Computed values

Compound, Symmetry, Case, experiment, Method, Remark, Net moment [μB per atom]
hexagonal AgRu, P6̄m2, -, -, GGA-PBE, -, 0.50
Fe2O3, R-3c, -, Fe2O3 (maghemite): saturation moment per atom = 0.476 μB (powder), r2SCAN meta-GGA, -, 1.32
La2FeAlO6, P4/mmm, -, -, LAK, doubtful, 0.26
orthorhombic TaVO₄, Cmmm, lattice parameters set to CrTaO₄ values, -, GGA-PBE, -, 0.33